Simulation summary

r2SCAN gives the (1 1 0) surface of ScPd in No. 63 (9.4 Å slab) an avg. NN distance r_NN of 2.681 Å, a film thickness measured between the outermost atomic centers of 8.277 Å and a shortest interatomic distance of 2.638 Å. r²SCAN+D3(BJ) gives a freestanding sheet of ordered Hf₀.₅Zr₀.₅SSe in No. 6 (2L) an avg. NN distance r_NN of 2.589 Å, a distance between the outermost atomic planes of 9.071 Å and an average interlayer distance d of 6.048 Å. r2SCAN gives the (1 0 0) surface of RuIn₃ in No. 136 (7.0 Å slab) an avg. NN distance r_NN of 2.590 Å, a film thickness measured between the outermost atomic centers of 5.732 Å and a shortest interatomic distance of 2.351 Å. r2SCAN predicts that the (1 0 0) surface of CaMn₂NP in No. 63 (5.3 Å slab) has an avg. NN distance r_NN of 2.062 Å, a film thickness measured between the outermost atomic centers of 3.703 Å and a shortest interatomic distance of 1.789 Å. r2SCAN predicts that the (11-20) surface of Hf4AuC2P in P-6m2 (6.6 Å film) has an avg. NN distance r_NN of 2.289 Å, a film thickness measured between the outermost atomic centers of 5.643 Å and a shortest interatomic distance of 2.113 Å. r²SCAN+D3(BJ) predicts that a freestanding sheet of Sb₆S₂Se₂Te₅ in No. 12 (1 layer thick) has an avg. NN distance r_NN of 2.850 Å, a distance between the outermost atomic planes of 7.447 Å, a unit-cell edge length a of 4.128 Å and a cell length b of 21.37 Å. PBEsol predicts that a (101) film of Sc5Pd4Al (about 10 Å thick ({510} on the underlying cubic axes), with Ni for the outermost Pd) has an avg. NN distance r_NN of 2.708 Å, a distance between the outermost atomic planes of 9.066 Å and a separation between a replacement atom and the closest atom in the rest of the thin film of 2.501 Å. r2SCAN gives the (010) surface of La3PAs2 in Immm (12.1 Å film) an avg. NN distance r_NN of 3.007 Å, a film thickness measured between the outermost atomic centers of 9.217 Å and a shortest interatomic distance of 2.953 Å. r2SCAN gives the (1 1 0) surface of ordered Ba₀.₅Sr₁.₅Cu in No. 12 (4.2 Å slab) an avg. NN distance r_NN of 2.815 Å, a film thickness measured between the outermost atomic centers of 3.318 Å and a shortest interatomic distance of 2.336 Å. PBEsol gives a (101̄0) thin film of RhPdAs (thickness ≈ 11 Å, indices referred to the ordered cell, Ni substituted for the outermost Pd) an avg. NN distance r_NN of 2.419 Å, a distance between the outermost atomic planes of 9.300 Å and a separation between a replacement atom and the closest atom in the rest of the thin film of 2.315 Å. PBEsol predicts that the (1 0 1) surface of Hf₅MnSb₂ in No. 140 (9.8 Å slab) has an avg. NN distance r_NN of 2.677 Å, a film thickness measured between the outermost atomic centers of 8.555 Å and a shortest interatomic distance of 2.455 Å. r2SCAN predicts that the (0 1 0) surface of GeSiC in No. 8 (6.6 Å slab) has an avg. NN distance r_NN of 1.776 Å, a film thickness measured between the outermost atomic centers of 5.166 Å and a shortest interatomic distance of 1.381 Å.